First-principles data

RbNiInCl6 (space group P312), neutral In interstitial, 27-atom cell; r²SCAN+rVV10; net spin magnetic moment per cell: 5 μ_B; largest atomic spin magnetic moment: 1.436 μ_B
trigonal mercury(II) oxide (space group P3_221, no. 154), Co atom occupying a Hg lattice site (Co_Hg), 16.7% Co substitution; rVV10; net spin magnetic moment per cell: 3.03 μ_B; largest atomic spin magnetic moment: 2.463 μ_B
orthorhombic Cr2Te2BrI (space group Pmm2, no. 25); HISS; magnetization M: 1.00 μ_B/atom
tetragonal ZnNbSc2 (space group P4/mmm, no. 123), (110)-oriented surface, 8.7 Å thick film; PBEsol; work function: 3.81 eV
tetragonal Zn2RuY (space group I4/mmm, no. 139), Al atom occupying a Zn lattice site (Al_Zn), 1/16 substitution; r²SCAN; a-axis length: 4.056 angstrom; lattice parameter c: 8.181 angstrom; mean dopant-site bond length (CN = 12): 2.860 angstrom; atomic volume change ΔΩ/Ω0: 0.443 %
BiAuTe, thin (001)-oriented layer, around 10 Å in thickness, indices relative to the ordered structure's axes, outermost Bi exchanged for Sb; LDA; work function: 4.59 eV
Ca5Pd4Au (space group P4/mmm), (110) surface, 9.9 Å film; HSE06; average DOS within approximately ±0.2 eV of the Fermi level: 0.312 states/eV per atom
In2TeS, two-dimensional crystal; N12 (remark: doubtful); electron affinity χ: 4.50 eV
AgCu6 (space group I4/mmm), Li substituting for Ag, 1 in 5; r²SCAN+SOC; average DOS within approximately ±0.4 eV of the Fermi level: 0.274 states/eV per atom
MgIr4 (space group I4/m), (110) surface, 4.3 Å film; r²SCAN; surface energy γ: 2.72 J/m²
Ca2PtRhSi2 (space group P21/m); MACE-MPA-0 (machine-learned potential) (remark: doubtful: it relaxed to a cell whose proportions differ from the given one's by over 8%); ΔEf: -0.83 eV/atom
triclinic MnZnSiO5 (space group P-1, no. 2), Fe atom occupying a Mn lattice site (Fe_Mn) (site 1 of 2), 1/4 substitution; PBEsol (remark: not the ground state); substitution energy E_sub: 1.83 eV